Task: estimate the PBE0-D3(BJ)//ωB97X-D3(BJ) result for the protonolysis reaction TiF₄(g) + CH₃OH(g) → Ti(CH₃O)F₃(g) + HF(g) (remark: the same calculation in ωB97M-V missed its lab check on activation energies; the saddle lies below the separated products).
Answer: activation enthalpy at 298 K (from separated reactants, singlet path) 15.0 kJ/mol

Q: What does r2SCAN ΔSCF give for the oxygen self-interstitial neighboring a tin dopant on a silicon site in quartz (silica) (space group P3₂21, no. 154) (charge 0, atom: O with 1 O at 1.52 Å, 1 Si at 1.66 Å and 1 Sn at 2.39 Å, bonded to the defect's own O) (remark: such values missed their lab check)?
A: The core-level O 1s binding-energy shift (relative to the perfect crystal) is 1.00 eV, the initial-state part of the O 1s shift (relative to the perfect crystal) is 1.69 eV and the final-state (screening) part of the O 1s shift (relative to the perfect crystal) is -0.69 eV.

Q: What does PBE0-D3(BJ) give for gaseous Sb(iBu)3?
A: The shortest Sb-C distance (centre to ligand) is 2.170 Å, the longest Sb-C distance (centre to ligand) is 2.180 Å, the intrinsic atomic orbital charge on the central Sb is 0.64 e and the Bader charge on the central Sb is 1.01 e.

Task: estimate the PBEsol ΔSCF on r2SCAN+rVV10 geometries result for a Hf atom (bonded to 4 Cl, and to 2 As and Ga of the surface) of intact adsorbed HfCl4 on pristine GaAs(110) (at a coverage of 0.74/nm²) (remark: its lab check passed, but had no case like this; its calibration, in a metal, may not carry over; less sure, as electrons probably drifted into a level that the hole pulls down; less sure for a transition metal in a compound).
Answer: core-level Hf 4f7/2 binding energy (from the vacuum level of the adsorbate-free surface, calibrated to one measured line) 21.72 eV

Task: estimate the LDA on r2SCAN+rVV10 geometries result for a polar o-phase (Pca21) Hf₀.₅Zr₀.₅O₂ (111) layer between two grounded Rh (111) contacts (8-cation-layer film, cation-ordered, fcc Rh electrodes strained to the film's lattice, monodomain, sharp interfaces, polarization referenced to the cubic fluorite phase) (remark: the same calculation in HSE06 missed its lab check).
Answer: electron barrier (interface that the polarization points away from) 1.75 eV, electron barrier (interface that the polarization points toward) 1.84 eV, hole barrier (interface that the polarization points away from) 2.22 eV and hole barrier (interface that the polarization points toward) 2.13 eV

Task: estimate the r2SCAN+rVV10 result for a surface O atom (bonded to H and 2 Zn; accepting an H bond from O, donating an H bond to O; 0.2 Å above the adsorbate-free surface's top heavy atom) beside the adsorbed product of the step O-ZnEt* + O3 → O-Zn(CH2CH2-OOOH)* (earlier: ZnEt2 binds at O-H and loses Et as C2H6) on hydroxylated wurtzite ZnO(0001) (5.6 bridging OH/nm²) (at a coverage of 0.92/nm²) (remark: the slab has an unscreened polarization field; the product may have lower forms).
Answer: bond length O-H 0.97 Å, bond length O-Zn 2.13 Å, hydrogen-bond length from H to its acceptor (donated to O) 2.29 Å and hydrogen-bond length from H to its acceptor (accepted from O) 1.51 Å

Q: What does optB88-vdW//rev-vdW-DF2 give for the elementary step SiHOCH(CH₂N(CH₃)₂)(CH₃)* → SiH* + dmap* over Cu(111) (dmap: 1-dimethylamino-2-propoxide) (remark: not checked against measurements)?
A: The reaction energy (each species adsorbed separately) is 0.75 eV.

Q: What does ωB97X-D3(BJ) give for gaseous i-C3F7⁺ (singlet, cation of: heptafluoroisopropyl radical)?
A: The zero-point energy is 1.035 eV.

Task: estimate the RPBE//rev-vdW-DF2 result for the reaction CoH(tmeda)Cl* + H* → Co(tmeda)Cl* + H2* on Al/Co-terminated CoAl(110) (tmeda: tetramethylethylenediamine) (remark: this method puts whole depositions too far uphill; the program warned about an electronic state).
Answer: reaction energy (each species adsorbed separately) 1.22 eV

Q: What does scalar-relativistic LDA give for an isolated neutral He–Re atom pair (lowest electronic state found, relative to the separated-atom limit) (remark: not checked against measurements; lacks spin-orbit coupling, which matters here)?
A: The interaction energy (2 Å apart) is 0.641 eV, the interaction energy (2.2 Å apart) is 0.383 eV, the interaction energy (2.4 Å apart) is 0.218 eV, the interaction energy (2.6 Å apart) is 0.114 eV, the interaction energy (2.8 Å apart) is 0.052 eV and the interaction energy (3 Å apart) is 0.017 eV.

Q: What does rev-vdW-DF2 give for Al(CH3CH(CH2)CH3)I2 adsorbed on Al-terminated θ-CuAl2(001)?
A: The shortest bond from adsorbate Al to surface Al is 2.58 Å, the shortest bond from adsorbate I to surface Al is 2.80 Å, the Al-C bond length within the adsorbate is 1.99 Å, the longest C-C bond length within the adsorbate is 1.54 Å and the longest Al-I bond length within the adsorbate is 2.77 Å.

Q: What does B2GP-PLYP-D3(BJ)//ωB97X-D3(BJ) give for dissociative ionization of gas-phase Cl₂O by electron impact to give ClO⁺ + Cl + 2e⁻ (remark: not checked against measurements)?
A: The thermochemical threshold energy at 0 K is 12.09 eV.